rhombohedral tantalum tungsten molybdenum oxide Ta<sub>2</sub>WMoO<sub>11</sub> [R3m], ultrathin sheet, 1-layer by rVV10 (remark: doubtful) => reciprocal of the direction-averaged inverse hole effective mass 2.229 m_0
tetragonal LiCdPSe<sub>4</sub> [I-4] by DFT (PBEsol) => reciprocal of the direction-averaged inverse hole effective mass 0.735 m_0, isotropic shear modulus μ (Hill approximation) 8.05 GPa, isotropic Young's modulus in the Voigt–Reuss–Hill (VRH) scheme 21.56 GPa, C<sub>11</sub> 32.19 GPa, C<sub>12</sub> 13.83 GPa
monoclinic Pb<sub>6</sub>Se<sub>5</sub>Te [C2/m] by DFT-LDA (remark: doubtful) => reciprocal of the direction-averaged inverse hole effective mass 0.121 m_0
monoclinic W<sub>3</sub>Mo<sub>2</sub>S<sub>7</sub>Se<sub>3</sub> [Cm] by vdW-DF3-opt2 => reciprocal of the direction-averaged inverse hole effective mass 0.757 m_0
tetragonal Al<sub>5</sub>As<sub>4</sub>Bi [I-4] by r2SCAN+rVV10 => reciprocal of the direction-averaged inverse hole effective mass 0.248 m_0
hexagonal TeAsCl [P6<sub>3</sub>mc], ultrathin sheet, 1-layer by DFT-LDA => reciprocal of the direction-averaged inverse hole effective mass 0.872 m_0
LaH2I [R-3m] by optB88-vdW => reciprocal of the direction-averaged inverse hole effective mass 0.527 m_0
InAl5As6 [Pm] by DFT (PBEsol) => reciprocal of the direction-averaged inverse hole effective mass 0.216 m_0
rhombohedral ScGeBiTe<sub>4</sub> [R3m] by r2SCAN+rVV10 => reciprocal of the direction-averaged inverse hole effective mass 0.318 m_0
orthorhombic Cs<sub>3</sub>RbBr<sub>4</sub>F<sub>4</sub> [Amm2] by r2SCAN+D4 (remark: doubtful) => reciprocal of the direction-averaged inverse hole effective mass 2.657 m_0
rhombohedral rubidium silver arsenide Rb<sub>5</sub>AgAs<sub>2</sub> [R-3m] by DFT (PBEsol) => reciprocal of the direction-averaged inverse hole effective mass 1.081 m_0, isotropic shear modulus μ (Hill approximation) 6.76 GPa, isotropic Young's modulus in the Voigt–Reuss–Hill (VRH) scheme 17.89 GPa, C<sub>11</sub> 30.07 GPa, C<sub>12</sub> 15.27 GPa
monoclinic strontium copper bismuth selenide SrCuBiSe<sub>3</sub> [P2<sub>1</sub>/m] by r2SCAN+SOC (remark: doubtful) => reciprocal of the direction-averaged inverse hole effective mass 1.272 m_0